First-principles data

compound & space group & system & functional & remark & result \\
\hline
antiperovskite La3PbC & - & r2SCAN-optimized geometry & LAK & - & G/A (ballistic) across (001) 0.297 ×10¹⁵ S/m²; G/A (ballistic) across (110) 0.302 ×10¹⁵ S/m²; G/A (ballistic) across (111) 0.306 ×10¹⁵ S/m² \\
Cl/AlN(10-10) with 13.0 Cl atoms nm⁻² adsorbed on the originally clean surface & - & 0.93 nm² surface cell & r2SCAN+rVV10 & a rebuilt layer, which a real surface needn't reach & mean atoms-in-molecules (AIM) charge by Bader partitioning for added Cl with Al coordination number 1 -0.80 e; average Cl–Al bond length of added Cl bonded to 1 Al 2.104 Å \\
F-terminated β-Ga2O3(010) (11.6 F/nm²) & - & ligand transfer F* + AlCl3 → Cl* + AlFCl2, which hands Cl to a top Ga atom (originally bonded to 3 F and 2 O), 1.37 nm² surface cell & transition-state theory on ωB97M-V//r2SCAN+rVV10 & r2SCAN+rVV10 missed its lab check on barriers; a higher saddle may lie on the way; the products lie above the transition state; the surface is metastable, as it has a lower form & log10 k_ads→TS (s⁻¹) at 150 °C, adsorbed state as reactant 3.9; log10 k_ads→TS (s⁻¹) at 250 °C, adsorbed state as reactant 5.6; log10 k_ads→TS (s⁻¹) at 350 °C, adsorbed state as reactant 6.8 \\
SiH2=NH → SiH2N + H (gas phase) & - & parent molecule: silanimine & r2SCAN-D4//ωB97X-D3(BJ) & not checked against measurements & BDE(0 K) 4.46 eV \\
gaseous MoCp(CO)3⁺ & - & singlet, cation of: tricarbonyl(cyclopentadienyl)molybdenum & ωB97M-V//ωB97X-D3(BJ) & - & ΔE_elec(triplet − singlet) 0.15 eV \\
2H-WSe2 & P63/mmc & interstitial Ta & r2SCAN+rVV10 with HSE06 band edges & a lower state may be missing; such peaks were too low in GaN & photoluminescence peak energy for radiative recombination of a valence-band hole with the defect in charge state +1 1.20 eV \\
freestanding (0001)-oriented film of wurtzite GaN (P63mc, 4 cation layers thick) & - & 2×2 supercell, 3 OH⁻ adsorbed on the positive surface and as many H⁺ on the negative surface per 35 Å² cell & r2SCAN+rVV10 & not checked against measurements & average bond length of 4-fold coordinated N at the positive polar surface 1.97 Å; mean net Bader charge of N coordinated to 4 metal atoms at the positive polar face -1.59 e; average bond length of NH coordinated to 3 cations on the positively polarized surface 2.05 Å; mean q_Bader of NH bound to 3 cations (P+ surface) -1.05 e; average bond length of NH2 coordinated to 2 cations on the positively polarized surface 2.06 Å; mean q_Bader of NH2 bound to 2 cations (P+ surface) -0.54 e \\
Cl/GaAs(110) with 17.7 Cl atoms nm⁻² adsorbed on the originally clean surface & - & removal of one surface atom as AsCl3(g), 1.35 nm² surface cell & HSE06//r2SCAN+rVV10 & not checked against measurements; a rebuilt layer, which a real surface needn't reach; an upper bound & minimum removal energy over the sites sampled, any ligands coming from the surface -0.38 eV \\
zinc blende aluminum phosphide & F-43m, #216 & P vacancy, q = +3, defect density 1×10²⁰ cm⁻³, without phonon-carrier scattering & PBEsol (partly with r2SCAN force constants) + T-matrix and Boltzmann transport & the same calculation in r2SCAN missed its lab check on dopants that give free carriers; the defect's scattering is probably a little low; a lower structure may have been missed; this charge state may not be the stable one & average phonon-defect scattering rate at 1 THz 1.1 ns⁻¹; average phonon-defect scattering rate at 1.5 THz 6.5 ns⁻¹; average phonon-defect scattering rate at 2 THz 26 ns⁻¹; average phonon-defect scattering rate at 3 THz 200 ns⁻¹; average phonon-defect scattering rate at 4 THz 170 ns⁻¹; average phonon-defect scattering rate at 6 THz 140 ns⁻¹ \\
gas-phase dissociation MgCl(NHMe) → MgCl + NHMe & - & - & CCSD(T)//ωB97X-D3(BJ) & not checked against measurements & BDE(0 K) 3.21 eV \\
CH2CHCHC adsorbed on Ir(211) & - & - & optB88-vdW//rev-vdW-DF2 & the same calculation in rev-vdW-DF2 missed its lab check & reaction energy of formation from gaseous CH4 and gaseous H2 2.74 eV \\
substitutional Cl at the O site in a-InGaZnO with In:Ga:Zn = 3:2:1 & - & O site with d(O–Ga) = 1.82 Å, d(O–Zn) = 1.88 Å, d(O–In) = 2.14 Å in the defect-free cell & HSE06 & a learned potential made the glass; not checked against measurements; one site in one model & (1+/1-) CTL below the CBM -0.99 eV \\
V_Al on the Al-terminated D0_22 Al3Nb(001) surface & - & unreconstructed surface, lowest-energy termination & RPBE & not checked against measurements; this ideal face wouldn't be stable in equilibrium & effective formation energy at 300 °C relative to the stoichiometric bulk crystal -0.09 eV \\
HfZrO4 (HZO) & Pc, #7 & V_Hf, polar orthorhombic phase, Hf and Zr in alternate (001) planes, charge -4, atom: Hf with 7 O at 2.05 to 2.23 Å, 3.5 Å from the defect & PBEsol ΔSCF on r2SCAN geometries & such values missed their lab check, which had only other elements; the frozen core may make Hf's shifts 10 to 20% too large & Hf 4f core-electron binding energy shift (ΔCEBE) relative to the pristine lattice -0.76 eV \\
a-In2O3 & - & O atom (bonded to 3 In at 2.05 to 2.19 Å), defect-free, melt-quenched sample 3 & r2SCAN with semicore states & such values missed their lab check; a learned potential made the glass & electric quadrupole coupling constant C_Q of the O-17 nucleus 4.82 MHz \\
gas-phase dissociative ionization e⁻ + GaMe2(SiMe3) → GaMe2 + SiMe3⁺ + 2 e⁻ & - & - & ωB97M-V//ωB97X-D3(BJ) & not checked against measurements & minimum energy thermochemically required for the reaction at 0 K 9.02 eV \\
AlF* + H* → Al* + HF* on the Mo(110) surface & - & - & harmonic transition-state theory on RPBE//rev-vdW-DF2 & - & 200 °C forward rate constant per site at unit coverages, log10(k/s⁻¹) -12.4; 300 °C forward rate constant per site at unit coverages, log10(k/s⁻¹) -7.7; 400 °C forward rate constant per site at unit coverages, log10(k/s⁻¹) -4.4; log10 kb (s⁻¹ per site, unit coverages) at 300 °C 13.1 \\
gaseous Ti2(C6H15NSi)2(NMe2)4 in the saturated vapor over solid Ti2(C6H15NSi)2(NMe2)4 (C6H15NSi has SMILES CC(C)(C)[Si](C)(C)[N-2]) & - & P21/c molecular crystal with 2 formula units in the primitive unit cell & PBE0-D4//rev-vdW-DF2 & the same calculation in rev-vdW-DF2 missed its lab check on differences between like compounds; melting and decomposition are ignored; this method overstates metal-organics' vapor pressures, on average over tenfold & mol. frac. at temp. where VP is 1 Torr 1 \\
the gas-phase dissociative electron attachment e⁻ + InMe(OEt) → InMe + OEt⁻ & - & - & r2SCAN-D4//ωB97X-D3(BJ) & not checked against measurements & minimum energy thermochemically required for the reaction at 0 K 0.38 eV \\
the gas-phase dissociative ionization e⁻ + SiCl3(OiPr) → SiCl3⁺ + OiPr + 2 e⁻ & - & - & B2GP-PLYP-D3(BJ)//ωB97X-D3(BJ) & not checked against measurements & minimum energy thermochemically required for the reaction at 0 K 12.97 eV \\
borophosphosilicate glass (BPSG) with 3 B and 2 P atoms per 14 Si atoms (Si28B6P4O75 cell) & - & one H2O molecule, at the bottleneck of one simulation cell, in a ring of 8 Si, 2 B, 1 P and 11 O atoms, centered 2.04 Å from the nearest atom of the unperturbed glass, shortest contact H–O 1.58 Å & transition-state theory on r2SCAN+rVV10 & not checked against measurements; the glass is a bond-switching model; a lower path may be missing; uncertain by an order of magnitude or more; a real film may be far more permeable & log10 of that cell's dilute-gas permeability in mol/(m s Pa) at 200 °C -18.5; log10 of that cell's dilute-gas permeability in mol/(m s Pa) at 400 °C -17.8; log10 of that cell's dilute-gas permeability in mol/(m s Pa) at 900 °C -16.8 \\
InGaZnO4 (IGZO) & P2/m, #10 & (H_i + V_In) complex, Ga and Zn ordered in rows, charge -2, Cs symmetry, local vibrational mode: the highest of 3, mainly a stretch of O-H & r2SCAN & - & mode kinetic energy fraction on the defect H 0.94; normalized kinetic energy distribution (KED) weight in the mode for a neighboring O atom 0.98 Å away from the defect's H 0.06 \\
alpha-alumina & R-3c, #167 & V_Al, total spin moment of 2 μB in the +1 charge state and 3 μB in the 0 charge state, with a metastable structure in the +1 charge state & HISS & may be a broken-symmetry spin state; the spin is unsure; such values missed their lab check & structural relaxation energy of the q = +1 state from the atomic positions of the q = 0 state 1.55 eV; Huang–Rhys factor for lattice relaxation after the charge-state change 0 → +1, evaluated in charge state +1 23; effective mode energy in charge state +1, one-dimensional +1/0 configuration coordinate 61 meV; structural relaxation energy of the q = 0 state from the atomic positions of the q = +1 state 1.54 eV; Huang–Rhys factor for lattice relaxation after the charge-state change +1 → 0, evaluated in charge state 0 21; effective mode energy in charge state 0, one-dimensional +1/0 configuration coordinate 65 meV \\
H-covered, 2×2-reconstructed InP(001) surface & - & neutral Ge atom on In's site, one H per dimer, 1.39 nm² cell & RPBE//r2SCAN+rVV10 & r2SCAN+rVV10 missed its lab check; its electronic state is in doubt & segregation energy from the tenth atomic layer to the second atomic layer (negative if favourable) -0.32 eV \\